Calculated properties

PBEsol predicts that the (11-20) surface of InAlS3 (R3c) (6.3 Å film) has a calculated smallest direct gap of 1.242 eV.